Simulation summary

TiO2 in the rutile structure with Ti partially replaced by Al and Ta (1 and 1, respectively, in 8 formula units) (lowest arrangement found, (101) film clamped to the lattice of SnO2, space group P1) was studied in r²SCAN+rVV10 (remark: not checked against measurements; for one orientation of the dopants), where its average Ti–ligand bond length equals 1.947 angstrom, its smallest nearest-neighbor distance around Ti equals 1.779 angstrom, its effective number of nearest neighbors around Ti equals 5.2, its maximum atomic displacement of Ti relative to its ideal position equals 0.24 angstrom, its average Al–ligand bond length equals 1.938 angstrom and its smallest nearest-neighbor distance around Al equals 1.873 angstrom. Within r²SCAN+rVV10, TiO2 (anatase, 8 f.u. cell, 1 Si in place of Ti) ((001) film at +2% biaxial strain, space group P-42m) (remark: not checked against measurements) is found to have an average Ti–ligand bond length of 1.955 angstrom, a smallest nearest-neighbor distance around Ti of 1.909 angstrom, an effective number of nearest neighbors around Ti of 6, a maximum atomic displacement of Ti relative to its ideal position of 0.06 angstrom, an average Si–ligand bond length of 1.812 angstrom and a smallest nearest-neighbor distance around Si of 1.756 angstrom.